LaInPO (R-3m), 300 K
functional: r²SCAN
median phonon mean free path for heat conduction: 99 nm
median group velocity of heat-carrying phonons: 2.5 km s⁻¹
median phonon scattering time for heat-carrying modes: 37 ps

sibirskite (CaBO2(OH)), 600 K
functional: r²SCAN
median phonon mean free path for heat conduction: 9.5 nm
median group velocity of heat-carrying phonons: 3.4 km s⁻¹
median phonon scattering time for heat-carrying modes: 2.4 ps